Simulation summary

| compound | case | functional | remark | E_vac(with adsorbate) − E_vac(without adsorbate) [eV] |
|---|---|---|---|---|
| hydroxylated α-Al2O3(0001), with 15.3 bridging OH per nm² | adsorbed product of the step O-H* + Hf(NEtMe)4 → O-Hf(NEtMe)3* + HNEtMe, coverage 0.73 per nm² | r²SCAN on r²SCAN+rVV10 geometries | the product may have lower forms | 0.49 |
| bare In0.5Ga0.5As(110) | intact adsorbed AsH3, coverage 0.69 per nm² | r²SCAN on r²SCAN+rVV10 geometries | the alloy is an ordered stand-in | -0.42 |
| pristine (-111) facet of m-HfO2 | intact adsorbed SiH2(NHtBu)2, surface coverage 0.76 nm⁻² | r²SCAN on r²SCAN+rVV10 geometries | at best metastable, as a reacted form is lower | -0.74 |
| bare hexagonal La2O3(0001) surface | intact adsorbed Hf(NMe2)4, surface coverage 0.83 nm⁻² | r²SCAN on r²SCAN+rVV10 geometries | - | -0.02 |
| hydrogen-passivated Si0.5Ge0.5(100)-2×1 surface (one H on each dimer atom) | adsorbed product of the step Si-H* + BCl3 → Si-BCl2* + HCl, surface coverage 0.82 nm⁻² | r²SCAN on r²SCAN+rVV10 geometries | one random arrangement of the alloy; the product may have lower forms | 0.14 |
| bare wurtzite ZnO(10-10) surface | adsorbed product of the step SiH3* → SiH2* + H* (earlier: SiH3(NiPr2) dissociates at its bond to NiPr2), surface coverage 0.75 nm⁻² | r²SCAN on r²SCAN+rVV10 geometries | the product may have lower forms | -0.34 |
| hydroxylated MgO(111) substrate with 13.1 × 10¹⁴ bridging OH groups/cm² | reacted SiH2Cl2 (split into SiH2 (on O) and 2 × Cl (with no bond to the surface)), surface coverage 1.09 nm⁻² | r²SCAN on r²SCAN+rVV10 geometries | other products may be lower | 3.69 |
| hydroxylated (001) face of anatase-phase TiO2 bearing 4.7 terminal OH groups per square nanometer | adsorbed product of the step O-H* + Ti(C5Me5)(OMe)3 → O-Ti(C5Me5)(OMe)2* + MeOH, surface coverage 0.78 nm⁻² | r²SCAN on r²SCAN+rVV10 geometries | the real surface's full reconstruction is left out; the product may have lower forms | -1.04 |